Computed values

We ran r2SCAN meta-GGA on an O atom (bonded to 4 In; to 3 In without the defect; 3.65 Å from the defect) at interstitial H (charge -1; as a hydroxyl; nearest metals Ga at 2.5 Å, In at 2.6 Å, In at 2.9 Å, Ga at 3.0 Å and In at 3.1 Å) in a-InGaO (In:Ga = 3:1) (remark: such values missed their lab check; a learned potential made the glass; metals trap two of the electrons, and in HSE06 such forms are almost never as stable as charge +1) and found that its quadrupole coupling C_Q of ¹⁷O is 4.36 MHz and its field-gradient asymmetry η is 0.78. We ran a mean-field microkinetic model on r²SCAN+rVV10//rev-vdW-DF2 (worse than guessing on published processes) on thermal atomic layer deposition of Rh on Rh(111) using RhF₆, HI and H₂, pulsed in that order (doses: 10 Pa for 2 s then 100 Pa for 10 s then 100 Pa for 10 s, with 5 s purges) (remark: this model missed its lab check; saturation is unsure, as dense layers rebuild the surface; the slab's lower magnetic state isn't used; self-limited growth) and found that its net Rh growth per cycle (100 °C) is 3.5 atoms/nm², its net Rh growth per cycle (300 °C) is 0.38 atoms/nm² and its net Rh growth per cycle (400 °C) is 0.64 atoms/nm². When B in place of one Ti atom 1.3 Å below the Si-terminated C49-TiSi2(021) surface (axes a < c < b, B relaxes off the site) is calculated with rev-vdW-DF2 (remark: this method missed its lab check on pure metals; the real surface would probably be partly covered by its own adatoms; a host atom moved far off its site; metastable, as a structure with a displaced host atom lies lower), the substitution energy (B taken from gaseous BH3 minus 3/2 H2, Ti returned to solid Ti) is 2.25 eV. When 2H-WS₂ (space group P63/mmc) with Cl replacing 2.08% of the S atoms (7.7×10²⁰ cm⁻³) (layered bulk crystal, periodic neutral dopants, pristine r2SCAN+rVV10 cell, no SOC) is calculated with LAK on r²SCAN+rVV10 geometries (remark: not checked against measurements; its carriers are neither clearly free nor bound), the shift of the valence band edge on doping (aligned at the host's cores) is -0.032 eV, the spectral weight kept by the valence band edge is 99 %, the share of the valence band edge on Cl is 0.2 %, the spin splitting of the valence band edge (minority minus majority) is 0.031 eV, the shift of the conduction band edge on doping (aligned at the host's cores) is -0.074 eV and the spectral weight kept by the conduction band edge is 88 %. When C₂H₂ adsorption on OH- and H-covered Si(100)-2×1, one OH and one H per dimer, all OH on the same side of the row (0.85 intact molecules per nm²) is calculated with HSE06-D3//r²SCAN+rVV10 (remark: not checked against measurements; at best metastable, as a reacted form is lower in r2SCAN+rVV10), the adsorption energy (negative if bound) is -0.37 eV. When Os on Ga's site in InGaZnO4 [P2/m] (with its cations ordered, in its lowest form at each charge) is calculated with HSE06 hybrid DFT (remark: the supercell may bias an open shell's anisotropy; not checked against measurements), the lowest principal value of the elastic dipole (positive if it expands the crystal) (charge +2, Fermi level at the valence band top) is 6.3 eV, the middle principal value of the elastic dipole (positive if it expands the crystal) (charge +2, Fermi level at the valence band top) is 8.3 eV and the highest principal value of the elastic dipole (positive if it expands the crystal) (charge +2, Fermi level at the valence band top) is 14.2 eV. When C* on Al-terminated RuAl(100) (most favorable site, 1.4 C atoms nm⁻²) is calculated with BEEF-vdW on rescaled rev-vdW-DF2 geometries (remark: the same calculation in rev-vdW-DF2 missed its lab check on pure metals), the adsorption energy (C taken from gaseous CH4 minus 2 H2, negative if exothermic) is 2.50 eV. When polar orthorhombic (Pca21) HfO2 with Al on 12.5% of the cation sites and compensating vacancies on 3.12% of the O sites, with the dopants filling adjacent cation planes in turn, normal to the polar phase's b axis (stress-free, Hf28Al4O62 cell, single domain, axis 1 the long one and 3 along the polarization as counted from fluorite) is calculated with DFT (PBEsol) (remark: not checked against measurements), the elastic constant C11 is 337 GPa, the elastic constant C22 is 358 GPa, the elastic constant C33 is 344 GPa, the elastic constant C23 is 117 GPa, the elastic constant C13 is 102 GPa and the elastic constant C12 is 131 GPa. When Ru(PF₃)* dissociation into Ru* and PF₃* on O-precovered Ru(0001) (9.8 O/nm²) (cell cross-section 1.02 nm^2) is calculated with optB88-vdW//rev-vdW-DF2 (remark: the same calculation in rev-vdW-DF2 missed its lab check on clean surfaces' barriers; the layer rearranges into a higher form than its reference, and a lower one may exist; the barrier may be too high, as the path starts above the reactants' lowest state; the saddle has no imaginary mode on a rigid slab), the reverse activation barrier from the separately adsorbed products is 1.12 eV. When an O vacancy holding one H (charge 0; as H on metal; the missing O was bonded to 4 Zn; nearest metals Zn at 2.0 Å, Zn at 2.0 Å, Zn at 2.0 Å, Zn at 2.2 Å and Zn at 3.2 Å) in a-InGaZnO (In:Ga:Zn = 1:3:6) is calculated with HSE06 on r²SCAN geometries (remark: not checked against measurements; a learned potential made the glass; it may ionize in a larger cell; this form is never the stable one in HSE06), the standard deviation of the whole ESR pattern from In, Ga and H hyperfine splittings is 2.7 mT, the standard deviation of the whole ESR pattern from In, Ga and H hyperfine splittings (without the nucleus that adds most) is 2.0 mT and the participation ratio of the spin (as a share of a cell of about 150 atoms) is 0.043. When the gas-phase dissociative electron attachment e⁻ + Al(nBu)Cl2 → AlCl2 + nBu⁻ is calculated with PBE0-D3(BJ)//ωB97X-D3(BJ) (remark: not checked against measurements), the thermochemical threshold energy at 0 K is 3.46 eV. When gaseous Cu(OAc)2⁻ (singlet, rearranged, anion of: bis(acetato)copper) is calculated with ωB97X-D3(BJ), the zero-point energy is 2.764 eV.